At the DFT-PBEsol level, F substituting for C (6-fold site) in Al6C3N2 (space group R-3m) (1 in 12) shows a computed gap between the highest occupied and lowest unoccupied levels of 0.000 eV.
According to DFT-r2SCAN, SrMg2AuGa (space group I4mm) has an average volume per atom of 24 Å³/atom.
At the PET-OMat-S (machine-learned potential) level, Al$_{5}$Au$_{3}$GaLa$_{3}$ (space group Cm) shows a Voigt–Reuss–Hill shear modulus of 39.94 GPa, an E$_{VRH}$ of 100.4 GPa, a highest Gamma-point phonon wavenumber of the calculated cell of 308.9 cm^-1, an energy relative to the composition-weighted average of LaAuGa$_{2}$ and LaAuAl$_{2}$ in their R$\bar{3}$m forms of 0.554 meV per atom, a polycrystalline Poisson's ratio ν (Hill average) of 0.258 and a polycrystalline longitudinal sound velocity of 4.061 km s⁻¹.
At the PET-OMAD-S+D3(BJ) (machine-learned potential) level, Al$_{5}$GaSe$_{6}$ (space group Cm) shows a Voigt–Reuss–Hill shear modulus of 22.72 GPa, an E$_{VRH}$ of 56.96 GPa, a highest Gamma-point phonon wavenumber of the calculated cell of 453.6 cm^-1 and a polycrystalline Poisson's ratio ν (Hill average) of 0.254.
According to rVV10, Se$_{2}$Ta (space group R$\bar{3}$m) has an elastic tensor component C$_{33}$ of 54.15 GPa, an elastic tensor component C$_{44}$ of 6.39 GPa and a polycrystalline Poisson's ratio ν (Hill average) of 0.285.
According to rVV10, Pt$_{2}$S$_{10}$Sn$_{3}$ (space group C2/m) has an incompressibility of 39 GPa.
At the DFT-HSE06 level, the V$_{Mo}^{0}$ defect (site 2 of 2) in Mo$_{3}$Te$_{8}$Ti (space group P$\bar{6}$m2) (36-atom cell) shows a D(E) averaged from about 0.4 eV below to about 0.4 eV above E$_{F}$ of 0.349 states/eV per atom.
At the PET-OMat-S (machine-learned potential) level, Sc4Ni6SiGe (space group P-3m1) shows an average volume per atom of 14 Å³/atom.
At the DFT (LDA) level, the Pb$_{In}^{0}$ defect in a sheet of F$_{4}$In$_{2}$Pb (28-atom cell) (remark: doubtful) shows a workfunction of 3.0 eV.
According to DFT-PBEsol, double perovskite Ca2FeMoO6 has a shortest interatomic distance d$_{min}$ of 1.931 Å.
At the r²SCAN+D3(BJ)-ATM level, a freestanding sheet of HfSSe$_{3}$Ti (space group C2/m) (2 layers) shows a valence band maximum below the vacuum level of 5.7 eV.
At the DFT-r2SCAN level, Ti2FeIn (space group P4/mmm) shows a cell length a of 2.906 Å, a lattice constant c of 7.553 Å, a mass density of 6.934 g cm⁻³, an average nearest-neighbor distance ⟨d$_{NN}$⟩ of 2.635 Å and a shortest interatomic distance d$_{min}$ of 2.545 Å.
According to DFT-PBEsol, AsNV$_{3}$(110) surface (space group Cmcm) (8.8 Å film) has a specific surface energy of 2.1 J/m^2.
At the DFT-r2SCAN level, Hf$_{6}$In$_{2}$N (space group Fm$\bar{3}$m) shows a D(E) averaged from about 0.4 eV below to about 0.4 eV above E$_{F}$ of 0.748 states/eV per atom, a Voigt–Reuss–Hill shear modulus of 45.08 GPa, an E$_{VRH}$ of 121.9 GPa, an elastic tensor component C$_{11}$ of 166.5 GPa, an elastic tensor component C$_{12}$ of 122.5 GPa and an elastic tensor component C$_{44}$ of 72.54 GPa.
According to rVV10, a freestanding sheet of TeTi (space group P4/nmm) (3 layers) has a cleaving energy of 0.6 J/m^2.
According to BEEF-vdW, BaBiO$_{6}$Rh(11$\bar{2}$0) surface (space group P312) (8.1 Å film) has an electron affinity of 6.3 eV.